Calculated properties

HSE06 on r2SCAN geometries predicts that a Ga atom (bonded to 4 O; 2.15 Å from the defect) at an O vacancy (charge 0; the missing O was bonded to 3 Ga; nearest metals Ga at 1.5 Å, Ga at 1.6 Å, Ga at 2.1 Å, Ga at 3.6 Å and Ga at 3.7 Å) in a-GaZnO (Ga:Zn = 5:1) (remark: such values missed their lab check; a learned potential made the glass) has a quadrupole coupling C_Q of ⁷¹Ga of 40.3 MHz. RPBE on rescaled rev-vdW-DF2 geometries predicts that Ag substituted for one Ti atom 4.2 Å below the TiN(100) surface (remark: the same calculation in rev-vdW-DF2 missed its lab check on pure metals) has a substitution energy (Ag taken from solid Ag, Ti returned to solid Ti) of 6.53 eV.